Calculated properties

HSE06 predicts that a Cl-for-C substitution (ClC) in 4H-SiC (4H polytype, charge 0, spin 1/2, on the hexagonal site of C, about Cs symmetry, nucleus: Cl with 3 Si at 2.20 to 2.51 Å, part of the defect, 2.51 Å from the atom with the most spin) has a ³⁵Cl quadrupole coupling constant of 19.9 MHz, an electric field gradient asymmetry parameter of 0.82, a spin density integrated over the atom's Voronoi cell of 0.017 electrons, a s contribution to the site's PAW-sphere spin magnetisation of 0.004 electrons, a p-orbital spin population in the atom's PAW sphere of 0.008 electrons and an integrated d spin density inside the atomic PAW sphere of 0.001 electrons.
HSE06 gives interstitial H near the interface of nitrided SiO2 on 4H-SiC(11-20) (3.8 Å into the 4H-SiC from interface 2, bonded to 1 C + 1 Si at charge +1, bonded to 3 Si at charge -1) (remark: one site in one model; this method missed its lab check) an ε(+1/-1) − E<sub>VBM</sub>, 4H-SiC of 1.81 eV, a +1/-1 transition level below the CBM of 4H-SiC of 1.33 eV, a (+1/-1) charge transition level above the VBM of amorphous SiO<sub>2</sub> of 4.40 eV and a CTL (+1/-1) depth below the a-SiO<sub>2</sub> CBM of 3.07 eV.